Simulation summary

Q: What does PBE give for KLiTe in P4/nmm (biaxial ε∥ = -1%, (001) plane) (remark: without LO-TO splitting)?
A: The highest phonon wavenumber at q = 0 (without LO–TO splitting) is 330 cm-1.

Q: What does PET-OMat-S (machine-learned potential) give for cadmoselite (cadmium selenide) (-1% uniaxial strain parallel to [0001]) (remark: without LO-TO splitting)?
A: The highest phonon wavenumber at q = 0 (without LO–TO splitting) is 177 cm-1.

Task: estimate the PBE result for Ga₂AlPAs₂ in P3m1 (remark: without LO-TO splitting).
Answer: highest phonon wavenumber at q = 0 (without LO–TO splitting) 414 cm-1

Q: What does PET-OMat-S (machine-learned potential) give for AgNbP₂ in R3̄m (remark: without LO-TO splitting)?
A: The highest phonon wavenumber at q = 0 (without LO–TO splitting) is 328 cm-1.